* 1T-HfS2 (P-3m1), under -1% of biaxial strain in the (0001) plane: PBE+D3(BJ) lattice constant a 3.569 Å, lattice constant c 5.778 Å; vs experimental value: unstrained HfS2 (CdI2 type, P-3m1): a = 3.625, c = 5.846 Å
* orthorhombic GaAs (Cmc2₁, No. 36), neutral H interstitial defect, in-plane strain: +1% biaxial, plane: (101̄0), cell size: 32 atoms, μ_As at the As-rich limit: PBEsol+D3 (remark: doubtful: it includes the strain energy of another functional's geometry) defect formation energy 1.61 eV
* Hf2TiS6 (C2/m), neutral S vacancy (next to 1 Hf and 2 Ti), 27-atom cell: rev-vdW-DF2 (remark: doubtful: the moment doesn't fit the electron count, so bands are partly filled on this k-mesh) calculated widest gap near the Fermi level 0.889 eV, calculated gap between filled and empty levels 0.000 eV
* trigonal CuSb₂GaSe₅ (P3m1, No. 156), 2D sheet, 2 monolayers: LDA density of states within about 0.2 eV of the Fermi level 0.199 states/eV per atom
* rhombohedral Hf₂CN (R3̄m, No. 166): revTPSS density of states within about 0.4 eV of the Fermi level 0.217 states/eV per atom
* TiNbAlC (P63mc): PET-MAD-S 1.6 (machine-learned potential) shear modulus (Hill average) 117.5 GPa, Young's modulus (Hill average) 281.3 GPa, elastic constant C11 309.5 GPa, elastic constant C12 66.96 GPa, elastic constant C13 97.79 GPa, elastic constant C33 251.4 GPa
* monoclinic SnPtS₂Se₂ (Pm, No. 6), 2D sheet, number of layers: 1: HSE06 calculated band gap 1.68 eV
* R8 Ge, (101̄0) facet, 3.6 Å film with H-terminated surfaces: PBE ionization energy 5.30 eV